[DFT (r2SCAN)] Mn7Ga3Al2 [P4/mmm]: calculated energy gap = 0.00 eV
[DFT (r2SCAN)] Ru₄Ta₃ [P1̄, #2], spin polarisation off: cell volume per atom = 15.4 A^3/atom
[DFT (r2SCAN)] SrPtAs2O5 [Pnma]: theoretical density = 5.65 g/cc, decomposition energy ΔE_d (compound minus competing phases) = 56 meV atom⁻¹, cohesive energy per atom = 4.75 eV/atom
[DFT (r2SCAN)] Ru₅Mg [C2/m, #12]: cell volume per atom = 14.3 A^3/atom
[DFT (r2SCAN)] Zn₄Cr₂Lu [I4/mmm, #139], (112) face: surface energy σ = 1.57 J/m^2
[PET-OMat, harmonic, on a structure that the potential relaxed and DFT didn't] BaIr2O5 [Imma]: wavenumber of the lowest-lying q = 0 optical phonon computed with an ML potential (negative for an unstable mode) = 45 cm⁻¹, ML-potential frequency of the top Gamma-point phonon excluding the LO shift = 686 cm⁻¹, lowest vibrational wavenumber among modes that double the unit cell (machine-learned force field, negative when imaginary) = 44 cm⁻¹, largest imaginary phonon frequency from a machine-learning potential (given as negative, 0 if none) = 0 cm⁻¹, phonon ω_max (MLIP) = 686 cm⁻¹, mean phonon frequency ⟨ω⟩ (MLIP) = 314 cm⁻¹
[DFT (r2SCAN)] Ga₄Fe₂Li [I4/mmm, #139], (101) face: surface energy σ = 0.89 J/m^2
[r2SCAN+rVV10] PdCuCl₄ [P2₁/c, #14]: formation energy = -0.73 eV/atom
[DFT (r2SCAN)] Rh₂Co [Pnma, #62]: cell volume per atom = 13.1 A^3/atom
[hybrid DFT (HSE06)] BaLi₂Ge [Pmmn, #59]: calculated energy gap = 0.00 eV
[r2SCAN+rVV10] RuZrP₂ [P6₃/mmc, #194]: formation energy = -0.86 eV/atom
[r2SCAN+rVV10] AcSbS₃ [C2/c, #15]: formation energy = -1.44 eV/atom
[r2SCAN+DMFT at 600 K with J = 0.64 eV and a fixed double counting, paramagnetic] pyrite-type CoSe₂, j: 0.64, double counting: fixed, bands: r2scan, kelvin: 600: DMFT bandgap E_g in the PM phase = 0.0 eV, largest long-lived local moment of the paramagnet along a single axis from dynamical mean-field theory = 0.62 Bohr magnetons, max. local √⟨m_z²⟩ (DMFT) = 1.41 Bohr magnetons [measured: CoSe2 (pyrite, Pa-3): band gap = 0 eV (a metal, no gap)]
[DFT (r2SCAN)] GeTaO4 [C2/c]: theoretical density = 7.55 g/cc, decomposition energy ΔE_d (compound minus competing phases) = 56 meV atom⁻¹, cohesive energy per atom = 6.30 eV/atom
[DFT (r2SCAN)] NiSi₅ [P3̄m1, #164]: theoretical density = 3.21 g/cc, decomposition energy ΔE_d (compound minus competing phases) = 41 meV atom⁻¹, cohesive energy per atom = 4.80 eV/atom, total DOS at the Fermi energy = 0.19 per eV per atom
[DFT (r2SCAN)] SrSiF6 [P42/mcm]: theoretical density = 3.80 g/cc, cohesive energy per atom = 5.22 eV/atom
[r2SCAN+DMFT at 600 K with a fixed double counting, paramagnetic] Sn₉Ni₃Co₉Zr₈Sc [P31m, #157], double counting: fixed, bands: r2scan, kelvin: 600: DMFT bandgap E_g in the PM phase = 0.0 eV, largest long-lived local moment of the paramagnet along a single axis from dynamical mean-field theory = 0.57 Bohr magnetons, max. local √⟨m_z²⟩ (DMFT) = 1.45 Bohr magnetons
[r2SCAN+U+rVV10] CrInBr₇ [P1̄, #2]: cell volume per atom = 29.5 A^3/atom
[DFT (r2SCAN)] AlMn₅Ti₃ [C2/m, #12]: bulk modulus = 65 GPa
[DFT (r2SCAN)] Cs2CI [I-42d]: formation energy = -0.79 eV/atom
[HSE06+D3] GeSb2Se5 [P-1]: cell volume per atom = 25.7 A^3/atom
[hybrid DFT (HSE06)] V₂Ni₂O₇ [C2/c, #15]: formation energy = -2.10 eV/atom
[DFT (r2SCAN)] CoV₂H₆ [I4/mmm, #139]: cell volume per atom = 6.3 A^3/atom
[r2SCAN+U] CuCo2FeO5 [Cm]: maximum local magnetic moment = 3.84 Bohr magnetons, magnetization = 0.00 T, ferromagnetic stabilization energy relative to the lowest competing magnetic order = -26 meV per magnetic atom